[DFT (r2SCAN)] Ru5Rh3 (Im-3m), on the lattice of Ru5Co3: mean distance to the nearest neighbour = 2.596 Å, mean distance from the Rh site to its 8 nearest neighbours = 2.596 Å
[hybrid DFT (HSE06)] β-tin silicon: theoretical band gap = 0.0 eV; vs experiment: Si (Fd-3m): band gap 1.1 eV (bulk)
[DFT (LDA)] tetragonal BaRuO4 (I41/amd, No. 141), constrained to the CaRuO4 lattice: net moment = 0.0 μB/atom
[DFT (PBEsol)] tetragonal NaSrHfNbO6 (P4/nmm, No. 129): energy of formation = -3.0 eV/atom